Calculations on cubic perovskite RbZnF3 (+2% biaxial strain in the (110) plane) with GGA-PBEsol (remark: doubtful) yield a directionally averaged hole effective mass (harmonic mean) of 1.232 m_0.
Calculations on rhombohedral Y2Al5N7 (#166) with GGA-PBEsol yield a directionally averaged hole effective mass (harmonic mean) of 0.434 m_0.
Calculations on BaAl2TiO6 (P4/mmm) with r²SCAN yield a directionally averaged hole effective mass (harmonic mean) of 1.818 m_0.
With GGA-PBE, we obtain for orthorhombic TaNbS5 (#31) a directionally averaged hole effective mass (harmonic mean) of 0.984 m_0.